DFT-LDA predicts that ordered CuIn₀.₅Al₀.₅O₂ (space group R3̄m) has a formation energy of -1.70 eV atom⁻¹.

GGA-PBEsol predicts that NbCo₂Ga (space group P4/mmm) has a formation energy of -0.26 eV atom⁻¹.

AM05 predicts that MgCu2Ge (space group Fm-3m) has a formation energy of -0.01 eV atom⁻¹.

SevenNet-l3i5 (machine-learned potential) gives ordered Mg₀.₅Zn₀.₅Se (space group R3̄m) a formation energy of -0.80 eV atom⁻¹.

PET-OMAD-S (machine-learned potential) predicts that TiNbN2 (space group P-6m2) has a formation energy of -1.52 eV atom⁻¹.

DFT-LDA predicts that Cd₂HgS₃ (space group I4̄m2) (remark: doubtful: it includes the strain energy of another functional's geometry) has a formation energy of -0.55 eV atom⁻¹.

WC gives BP (space group P63/mmc) a formation energy of 0.70 eV atom⁻¹. In the lab, BP (cubic, F-43m) shows a formation enthalpy of -27.6 kcal/mol, or -0.598 eV/atom (298 K).

DFT-LDA predicts that Ti₂VCN₂ (space group I4mm) (remark: doubtful: it includes the strain energy of another functional's geometry) has a formation energy of -1.74 eV atom⁻¹.